Task: estimate the HSE06+SOC result for electrons in K2NaGaAs2 [Ibam].
Answer: peak relaxation-time-normalized power factor at room temperature 20 ×10¹⁰ W/(m K² s), peak relaxation-time-normalized power factor at 600 K 44 ×10¹⁰ W/(m K² s) and peak relaxation-time-normalized power factor at 900 K 61 ×10¹⁰ W/(m K² s)

Q: What does HSE06+SOC give for electron carriers in quartz-type BAsO4 [P3_121]?
A: The peak relaxation-time-normalized power factor at room temperature is 3.1 ×10¹⁰ W/(m K² s), the peak relaxation-time-normalized power factor at 600 K is 8.5 ×10¹⁰ W/(m K² s) and the peak relaxation-time-normalized power factor at 900 K is 14 ×10¹⁰ W/(m K² s).

Q: What does HSE06+SOC give for holes in BaSr4S5 [Immm]?
A: The peak relaxation-time-normalized power factor at room temperature is 18 ×10¹⁰ W/(m K² s), the peak relaxation-time-normalized power factor at 600 K is 42 ×10¹⁰ W/(m K² s) and the peak relaxation-time-normalized power factor at 900 K is 60 ×10¹⁰ W/(m K² s).

Q: What does r2SCAN+SOC give for holes in Ta12WO33 [C2] (remark: The holes are so heavy that they may hop rather than move in bands, which the calculation assumes)?
A: The peak relaxation-time-normalized power factor at room temperature is 3.1 ×10¹⁰ W/(m K² s), the peak relaxation-time-normalized power factor at 600 K is 4.5 ×10¹⁰ W/(m K² s) and the peak relaxation-time-normalized power factor at 900 K is 5.2 ×10¹⁰ W/(m K² s).

Task: estimate the HSE06+SOC result for electron carriers in cubic perovskite CaTiO3.
Answer: peak relaxation-time-normalized power factor at room temperature 20 ×10¹⁰ W/(m K² s), peak relaxation-time-normalized power factor at 600 K 61 ×10¹⁰ W/(m K² s) and peak relaxation-time-normalized power factor at 900 K 100 ×10¹⁰ W/(m K² s)

Q: What does r2SCAN+SOC give for holes in Cd2P3I [C2/c]?
A: The peak relaxation-time-normalized power factor at room temperature is 10 ×10¹⁰ W/(m K² s), the peak relaxation-time-normalized power factor at 600 K is 27 ×10¹⁰ W/(m K² s) and the peak relaxation-time-normalized power factor at 900 K is 38 ×10¹⁰ W/(m K² s).

Q: What does r2SCAN+SOC give for electron carriers in tetragonal BaZnPF [P4/nmm] (remark: The undoped crystal's own electrons and holes change the coefficient by 10 μV/K or more up to 10¹⁸ per cm³ at 900 K, and the second set's often at heavier doping and lower temperature too. Those values hang on the gap, and on giving electrons and holes the same relaxation time. r2SCAN usually makes a gap too narrow. HSE06 gives these bands a gap of 1.19 eV)?
A: The peak relaxation-time-normalized power factor at room temperature is 4.6 ×10¹⁰ W/(m K² s), the peak relaxation-time-normalized power factor at 600 K is 11 ×10¹⁰ W/(m K² s) and the peak relaxation-time-normalized power factor at 900 K is 16 ×10¹⁰ W/(m K² s).

Task: estimate the r2SCAN+SOC result for holes in Ru2TiSi [Fm-3m] (remark: The undoped crystal's own electrons and holes change the coefficient by 10 μV/K or more up to 10¹⁹ per cm³ at 300 K, up to 10¹⁹ at 600 K and up to 10²⁰ at 900 K, and the second set's often at heavier doping and lower temperature too. Those values hang on the gap, and on giving electrons and holes the same relaxation time. HSE06 gives these bands a gap of 0.71 eV).
Answer: peak relaxation-time-normalized power factor at room temperature 5.5 ×10¹⁰ W/(m K² s), peak relaxation-time-normalized power factor at 600 K 16 ×10¹⁰ W/(m K² s) and peak relaxation-time-normalized power factor at 900 K 28 ×10¹⁰ W/(m K² s)

Task: estimate the r2SCAN+SOC result for electron carriers in rhombohedral AgBiTe2 [R-3m] (remark: The undoped crystal's own electrons and holes change the coefficient by 10 μV/K or more up to 10²⁰ per cm³ at 300 K, up to 10²⁰ at 600 K and up to 10²⁰ at 900 K, and the second set's often at heavier doping and lower temperature too. Those values, of which some even have their sign reversed, hang on the overlap, and on giving electrons and holes the same relaxation time. r2SCAN can close a real gap. HSE06 gives these bands a gap of 0.15 eV).
Answer: (PF/τ)_max (600 K, abs(S) ≥ 100 μV/K) 50 ×10¹⁰ W/(m K² s) and (PF/τ)_max (900 K, abs(S) ≥ 100 μV/K) 98 ×10¹⁰ W/(m K² s)

Q: What does r2SCAN+SOC give for p-type carriers in monoclinic ScAs3O9 [Cc] (remark: The holes are so heavy that they may hop rather than move in bands, which the calculation assumes)?
A: The peak relaxation-time-normalized power factor at room temperature is 8.4 ×10¹⁰ W/(m K² s), the peak relaxation-time-normalized power factor at 600 K is 7.4 ×10¹⁰ W/(m K² s) and the peak relaxation-time-normalized power factor at 900 K is 6.5 ×10¹⁰ W/(m K² s).

Task: estimate the r2SCAN+SOC result for electron carriers in monoclinic YAl3N4 [Cm].
Answer: peak relaxation-time-normalized power factor at room temperature 2.2 ×10¹⁰ W/(m K² s), peak relaxation-time-normalized power factor at 600 K 6.0 ×10¹⁰ W/(m K² s) and peak relaxation-time-normalized power factor at 900 K 11 ×10¹⁰ W/(m K² s)

Q: What does r2SCAN+SOC give for p-type carriers in monoclinic BiInAl2S6 [C2/c]?
A: The peak relaxation-time-normalized power factor at room temperature is 4.5 ×10¹⁰ W/(m K² s), the peak relaxation-time-normalized power factor at 600 K is 10 ×10¹⁰ W/(m K² s) and the peak relaxation-time-normalized power factor at 900 K is 14 ×10¹⁰ W/(m K² s).